formula & space group & functional & average net Bader charge per Eu atom [e] & average net Bader charge per Cu atom [e] & average net Bader charge per Te atom [e] & average net Bader charge per S atom [e] & average net Bader charge per O atom [e] \\
\hline
Eu2Cu(SO4)2(TeO3)2 & P-1 & r2SCAN+U & 2.21 & 1.28 & 2.43 & 4.08 & -1.34 \\